According to PBEsol ΔSCF on r2SCAN+rVV10 geometries, a surface Zn atom (bonded to 4 O; 1.4 Å below the adsorbate-free surface's top heavy atom) beside intact adsorbed SiMe3(NMe2) on hydroxylated (0001) slab of wurtzite ZnO (bridging OH: 5.6 nm⁻²) (at a coverage of 0.92/nm²) (remark: its lab check passed, but had no case like this; the slab has an unscreened polarization field; the slab's own field lowers the top's lines by roughly 0.2 eV against the substrate's; its calibration, in a metal, may not carry over; a bond of the surface opens) has a Zn 2p3/2 binding energy (referenced to the vacuum level of the adsorbate-free surface, calibrated to one measured line) of 1024.62 eV.